[DFT (PBEsol)] TiLi2TeO6 (R3, no. 146), manganese-for-lithium substitution (Mn_Li) (3-fold site), 1/8 substitution (remark: doubtful: the moment doesn't fit the electron count, so bands are partly filled on this k-mesh): total spin magnetic moment of the cell = 4.889 μ_B, highest spin magnetic moment among all atomic sites = 4.023 μ_B
[r2SCAN+D4] Be3CdZn3S7 (R3m), neutral Be vacancy (site 1 of 3), 42-atom cell (remark: doubtful: the moment doesn't fit the electron count, so bands are partly filled on this k-mesh): total spin magnetic moment of the cell = 1.749 μ_B, highest spin magnetic moment among all atomic sites = 0.246 μ_B
[DFT (PBEsol)] CdAg4Ge2S7 (Cc, no. 9), bromine-for-sulfur substitution (Br_S) (site 6 of 7), 1/14 substitution (remark: doubtful: the moment doesn't fit the electron count, so bands are partly filled on this k-mesh): total spin magnetic moment of the cell = 0.889 μ_B, highest spin magnetic moment among all atomic sites = 0.163 μ_B
[DFT (r2SCAN)] CdIn2O4 (I41/amd), Na substituting for In, 1 in 8: total spin magnetic moment of the cell = 2 μ_B, highest spin magnetic moment among all atomic sites = 0.364 μ_B
[DFT (r2SCAN)] InGaN2 (Pm), Zn substituting for Ga (site 2 of 3), 1 in 6 (remark: doubtful): total spin magnetic moment of the cell = 0.211 μ_B, highest spin magnetic moment among all atomic sites = 0.054 μ_B
[PBEsol+D3(BJ)] tristrontium silicate (Sr3SiO5) (P4/ncc, no. 130), bismuth-for-strontium substitution (Bi_Sr) (6-fold site), 1/12 substitution: total spin magnetic moment of the cell = 0.997 μ_B, highest spin magnetic moment among all atomic sites = 0.376 μ_B
[DFT (LDA)] Hg5Cd3Te8 (Cm, no. 8), bismuth-for-tellurium substitution (Bi_Te) (site 6 of 8), 1/16 substitution (remark: doubtful): total spin magnetic moment of the cell = 0.001 μ_B, highest spin magnetic moment among all atomic sites = 0.000 μ_B
[HSE12s] WV3Se8, neutral V vacancy (site 3 of 3) in a sheet, 36-atom cell: total spin magnetic moment of the cell = 9.522 μ_B, highest spin magnetic moment among all atomic sites = 1.644 μ_B
[DFT (PBEsol)] beta-rubidium silanide, neutral vacancy on the hydrogen sublattice (V_H) (site 2 of 2), 30-site supercell: total spin magnetic moment of the cell = 1 μ_B, highest spin magnetic moment among all atomic sites = 0.061 μ_B
[AK13] Zr6CI12 (R-3), neutral H interstitial, 38-atom cell: total spin magnetic moment of the cell = 1 μ_B, highest spin magnetic moment among all atomic sites = 0.238 μ_B
[PBEsol+SOC] KRbU2O6 (Fm-3m), neutral Rb vacancy, 40-atom cell (remark: doubtful: the moment doesn't fit the electron count, so bands are partly filled on this k-mesh): total spin magnetic moment of the cell = 5.116 μ_B, highest spin magnetic moment among all atomic sites = 0.691 μ_B, largest single-atom μ_orb (magnitude) = 0.872 μ_B
[DFT (PBEsol)] HfZnMgO4 (Imma, no. 74), neutral magnesium-on-hafnium antisite defect (Mg_Hf), 28-site supercell (remark: doubtful: the moment doesn't fit the electron count, so bands are partly filled on this k-mesh): total spin magnetic moment of the cell = 1.16 μ_B, highest spin magnetic moment among all atomic sites = 0.157 μ_B
[DFT (LDA)] SnGa2ZnN4 (I-4, no. 82), neutral zinc-on-tin antisite defect (Zn_Sn), 40-site supercell (remark: doubtful: a missing or small moment may come from starting with too little spin, or none): total spin magnetic moment of the cell = 0.000 μ_B, highest spin magnetic moment among all atomic sites = 0.000 μ_B
[r2SCAN+rVV10] indium vanadate-V, lithium-for-vanadium substitution (Li_V), 1/4 substitution: total spin magnetic moment of the cell = 4 μ_B, highest spin magnetic moment among all atomic sites = 0.601 μ_B
[DFT (r2SCAN)] CdCu2GeTe4 (I-42m, no. 121), cobalt-for-copper substitution (Co_Cu), 1/8 substitution (remark: doubtful: the moment doesn't fit the electron count, so bands are partly filled on this k-mesh): total spin magnetic moment of the cell = 2.37 μ_B, highest spin magnetic moment among all atomic sites = 2.119 μ_B
[DFT (PBEsol)] 2H-barium nickelate (P6_3/mmc, no. 194), niobium-for-nickel substitution (Nb_Ni), 1/6 substitution: total spin magnetic moment of the cell = 1 μ_B, highest spin magnetic moment among all atomic sites = 0.311 μ_B